DFT results

Compound & Space group & System & Theory & Remark & Result \\
\hline
InGa$_2$BAs$_4$ & R3m, no. 160 & Hg$_\text{In}$, site fraction 1/4 & DFT-HSE06 & - & substitution energy 0.90 eV \\
TaSi$_7$C$_8$ & Cm, no. 8 & neutral V$_\text{Si}$ (site 6 of 7), relative to the pure elements, supercell of 32 atoms & DFT-PBEsol & - & defect formation energy 5.69 eV \\
InGa2Al5N8 & C222 & neutral Al-on-Ga antisite, 32-atom cell & DFT-r2SCAN & - & median energy of the optical transitions 8.485 eV \\
La$_2$Ni$_2$GeAs & P-6m2, no. 187 & Ca$_\text{La}$, site fraction 1/8 & DFT-PBEsol & - & substitution energy 0.74 eV \\
CsRb$_3$K$_2$Bi$_2$ & P3m1, no. 156 & neutral Cs$_\text{K}$ (next to 3 Bi, 3 Cs and 3 Rb), relative to the pure elements, supercell of 32 atoms & DFT-HSE06 & - & defect formation energy 0.24 eV \\
Ca2AuCuP2 & P-6m2 & - & DFT-r2SCAN & - & density of states within about 0.4 eV of the Fermi level 0.224 states/eV per atom \\
Cu2HgSiSe2Te2 & Aem2 & - & DFT-HSE06 & - & calculated band gap 1.17 eV \\
(10-10)-oriented Ti$_6$CoS$_2$ surface & P-62m, no. 189 & 5.8 Å slab & MACE-MPA-0 (machine-learned potential) & - & surface energy 1.34 J/m² \\
Zr$_4$Pt$_2$NiPd & Pm, no. 6 & - & optB86b-vdW & - & calculated band gap 0.00 eV \\
V4SiSb2 & I4/mcm & (101) surface, 4.2 Å film & DFT-PBEsol & - & surface energy 1.66 J/m² \\
Pt5Zn2Al & Pbam & (100) surface, 8.1 Å film & DFT-r2SCAN & - & surface energy 1.94 J/m² \\
InGa$_6$AlP$_8$ & P1, no. 1 & neutral V$_\text{P}$ (site 6 of 8), relative to the pure elements, supercell of 32 atoms & DFT-HSE06 & doubtful: it includes the strain energy of another functional's geometry & defect formation energy 2.30 eV \\
In$_4$TeS$_3$ & Pm, no. 6 & Ge$_\text{In}$ (site 3 of 4), doped with 12.5% germanium & AK13 & - & calculated widest gap near the Fermi level 0.362 eV; calculated gap between filled and empty levels 0.000 eV \\
Hf$_2$VRh$_5$ & Pbam, no. 55 & - & DFT-r2SCAN & - & lattice constant a 5.500 Å; lattice constant b 10.71 Å; lattice constant c 4.134 Å \\
In$_2$TeS$_4$ & I4/m, no. 87 & neutral V$_\text{S}$, 28-atom host supercell & PBE0 & - & calculated widest gap near the Fermi level 2.791 eV; calculated gap between filled and empty levels 2.791 eV \\
YRuPdSi$_2$ & I-4m2, no. 119 & - & TM & - & density of states within about 0.4 eV of the Fermi level 0.442 states/eV per atom \\